Calculated properties

compound	symmetry	functional	net moment [μB/atom]
InMn2WB4	Pmmm	PBEsol	0.30